According to PBE0-D3(BJ)//ωB97X-D3(BJ), the gas-phase dissociative electron attachment e⁻ + ZrCl2(OtBu) → ZrCl2 + OtBu⁻ (remark: not checked against measurements) has a reaction threshold energy from thermochemistry at 0 K of 3.59 eV.

At the B2GP-PLYP-D3(BJ)//ωB97X-D3(BJ) level, the process e⁻ + SiF(NH2)2 → SiF(NH2)⁻ + NH2 (DEA, gas phase) (remark: not checked against measurements) shows a reaction threshold energy from thermochemistry at 0 K of 2.85 eV.